When e + IrH(CO)₂ → H + Ir(CO)₂+ + 2e (dissociative ionization, gas phase) is calculated with ωB97M-V//ωB97X-D3(BJ) (remark: not checked against measurements; a ground state's spin is unsure), the thermochemical threshold energy at 0 K is 11.14 eV.
We ran rev-vdW-DF2//r2SCAN+rVV10 on the reaction Hf(NMe2)4 → C8H23HfN4* + H* (by C-H scission; Hf(NMe2)4 = tetrakis(dimethylamido)hafnium) at a full inhibitor layer of aniline (bound by aniline → C6H6N* + ½ H2; 4.3 per nm²), less one molecule per cell, on bare NiAl(110) (0.92 nm² cell) (remark: not checked against measurements) and found that its transition-state energy (relative to the separated reactants) is 0.81 eV and its shift of the transition-state energy by the inhibitor (inhibited less uninhibited surface, each at its best site) is 1.93 eV.
When Ni2Si (Pnma) (0.2 at.% excess Ni) is calculated with RPBE + transition-state theory with r2SCAN vibrations (remark: the same calculation in r2SCAN missed its lab check on diffusion in compounds; a lower path may exist), the Arrhenius activation energy at 300 °C of the net-transport (not tracer) diffusivity of whole formula units (along c) is 2.23 eV, the log10 of the net-transport (not tracer) diffusivity of whole formula units in cm²/s at 100 °C (along c) is -32.5, the log10 of the net-transport (not tracer) diffusivity of whole formula units in cm²/s at 300 °C (along c) is -22.0 and the log10 of the net-transport (not tracer) diffusivity of whole formula units in cm²/s at 400 °C (along c) is -19.1.
We ran HSE06 hybrid DFT on a substitutional boron impurity at the silicon site next to a nitrogen vacancy (B_Si–V_N) in beta-silicon nitride (P6₃/m) (charge -1, spin 1/2, on the N site with 3 Si at a mean 1.73 Å, about Cs symmetry, nucleus: N with 3 Si at 1.73 to 1.74 Å, 4.3 Å from the atom with the most spin, mean of 2 alike) (remark: this charge is never the stable one) and found that its net p spin on the atom (in its PAW sphere) is 0.002 electrons.